r2SCAN gives cleavage through a sheet of Pd on Ru sites in the (0001) plane of Ru (P63/mmc) (3.95 Pd per nm² or 1 per 4 primitive cells of the plane, neutral cell, cut between atomic planes 2.13 Å apart) (remark: not checked against measurements) a change in work of separation per Pd solute atom vs. the undoped crystal, without surface relaxation of -0.96 eV, an ideal cleavage strength (rigid separation) of 36.2 GPa and a relative shift of the maximum traction from the pure-crystal value of -8.6 %.